Simulation summary

When Y2Sn3Te6 (C2/m) is calculated with the study of doping limits (r2SCAN+rVV10, against HSE06's band edges), the p-type doping limit above the valence-band top is -0.27 eV, the n-type doping limit below the conduction-band bottom is 1.23 eV and the lower doping limit is -0.27 eV.

When GaO12Ti3Tl9 (Pm) is calculated with the study of doping limits (r2SCAN, against HSE06's band edges), the p-type doping limit above the valence-band top is 1.14 eV, the n-type doping limit below the conduction-band bottom is 0.88 eV and the lower doping limit is 0.88 eV.

When LaIr4Sn3Sb9 (R3) is calculated with the study of doping limits (r2SCAN+rVV10, against HSE06's band edges), the p-type doping limit above the valence-band top is -0.29 eV and the n-type doping limit below the conduction-band bottom is 0.47 eV.

We ran the study of doping limits (r2SCAN, against HSE06's band edges) on Hf2(CN2)N2 (P-3m1) and found that its p-type doping limit above the valence-band top is 0.69 eV and its n-type doping limit below the conduction-band bottom is 0.57 eV.

We ran the study of doping limits (r2SCAN, against HSE06's band edges) on MgCdSn2As4 (I-4) and found that its p-type doping limit above the valence-band top is 0.23 eV and its n-type doping limit below the conduction-band bottom is -0.57 eV.

When In2Mg2O5 (Pbam) is calculated with the study of doping limits (r2SCAN, against HSE06's band edges), the p-type doping limit above the valence-band top is 1.60 eV and the n-type doping limit below the conduction-band bottom is 0.20 eV.

When Al2CaS2Te2 (R-3m) is calculated with the study of doping limits (r2SCAN+rVV10, against HSE06's band edges), the p-type doping limit above the valence-band top is 1.26 eV, the n-type doping limit below the conduction-band bottom is -0.09 eV and the higher doping limit is 1.26 eV.

We ran the study of doping limits (r2SCAN+rVV10, against HSE06's band edges) on GeTe4Ti (Cmc2_1) and found that its p-type doping limit above the valence-band top is -0.50 eV and its n-type doping limit below the conduction-band bottom is 0.07 eV.

When GeLi4Se3Te (Pmn2_1) is calculated with the study of doping limits (r2SCAN+rVV10, against HSE06's band edges), the p-type doping limit above the valence-band top is 0.78 eV, the n-type doping limit below the conduction-band bottom is 0.59 eV and the lower doping limit is 0.59 eV.

When Sr2Cu2ZnO2Te2 (I4/mmm) is calculated with the study of doping limits (r2SCAN, against HSE06's band edges), the p-type doping limit above the valence-band top is -0.34 eV and the n-type doping limit below the conduction-band bottom is 1.17 eV.

We ran the study of doping limits (r2SCAN, against HSE06's band edges) on Li2S2SiTe (Cmc2_1) and found that its p-type doping limit above the valence-band top is 0.81 eV, its n-type doping limit below the conduction-band bottom is 0.71 eV and its lower doping limit is 0.71 eV.

When Si6P2S9 (C2) is calculated with the study of doping limits (r2SCAN, against HSE06's band edges), the p-type doping limit above the valence-band top is 0.74 eV and the n-type doping limit below the conduction-band bottom is 0.35 eV.